DFT results

the elementary step cyclo[CH2CH2CH2CHCH]* → cyclo[CH2CH2CHCHCH]* + H* on the Ru(10-11) surface was studied in optB88-vdW//rev-vdW-DF2 (remark: the same calculation in rev-vdW-DF2 missed its lab check), where its activation barrier from the adsorbed reactant equals 0.29 eV and its energy of the transition state relative to the gas-phase reactant equals -1.39 eV.